With r2SCAN-D4//ωB97X-D3(BJ), we obtain for dissociative ionization of gaseous CoO(OH)2 by electron impact to give CoO(OH) + OH⁺ + 2 e⁻ (remark: not checked against measurements; the double hybrid and the other functionals disagree) a 0 K thermochemical threshold energy of 15.81 eV.
With r2SCAN-D4//ωB97X-D3(BJ), we obtain for the gas-phase dissociative ionization e⁻ + CCl2BrI → CCl2Br + I⁺ + 2 e⁻ a 0 K thermochemical threshold energy of 11.80 eV.
Calculations on the gas-phase dissociative ionization e⁻ + Si(OH)(OMe)3 → Si(OH)(OMe)2 + OCH3⁺ (rearranged) + 2 e⁻ with r2SCAN-D4//ωB97X-D3(BJ) (remark: not checked against measurements) yield a 0 K thermochemical threshold energy of 12.39 eV.
Calculations on the gas-phase dissociative ionization e⁻ + H2Se → SeH⁺ + H + 2 e⁻ with r2SCAN-D4//ωB97X-D3(BJ) (remark: not checked against measurements) yield a 0 K thermochemical threshold energy of 13.09 eV.